DFT-PBE gives a V_Nb[0] center in ordered Ta₀.₅Nb₀.₅N in Pmm2 (32-atom supercell, elemental reference states) a formation energy of 3.44 eV.